Computed values

Ba3FeO5 (Pnma) / DFT (r2SCAN) / E_form: -2.51 eV per atom
CrTiV2O10 (P-4m2) / r2SCAN+rVV10 / E_form: -2.38 eV per atom
CeI2O (R3m) / r2SCAN+rVV10 / E_form: -2.22 eV per atom
ZnSe0.927O0.073 (F-43m), chemically disordered alloy / DFT (r2SCAN) / E_form: -0.87 eV per atom
F5Mn (Pnma) / r2SCAN+rVV10 / E_form: -2.17 eV per atom
As2Ba2O2Zn3 (I4/mmm) / DFT (r2SCAN) / E_form: -1.47 eV per atom
Mo(S0.872O0.128)2 (R3m), chemically disordered alloy / r2SCAN+rVV10 / E_form: -1.10 eV per atom
ZnSi(As0.75P0.25)2 (I-42d), chemically disordered alloy / DFT (r2SCAN) / E_form: -0.30 eV per atom
Co2Mn0.75V0.25Al (Fm-3m), random alloy / DFT (r2SCAN) / E_form: -0.40 eV per atom
BaCoGa (P21/m) / r2SCAN+rVV10 / E_form: -0.16 eV per atom
ordered Ga0.75Al0.25P (I-42m) / DFT (r2SCAN) / E_form: -0.58 eV per atom
ZnV1.5Al0.5O4 (I41/a), random alloy / r2SCAN+U / E_form: -2.49 eV per atom
As2Ba3Cr2O5Sc2 (I4/mmm) / DFT (r2SCAN) / E_form: -2.50 eV per atom
monoclinic palladium diselenide / DFT (r2SCAN) / E_form: -0.32 eV per atom
MoSSe (R3m), chemically disordered alloy / r2SCAN+rVV10 / E_form: -0.87 eV per atom
InGaP (In fraction 0.369) (F-43m), chemically disordered alloy / r2SCAN+rVV10 / E_form: -0.43 eV per atom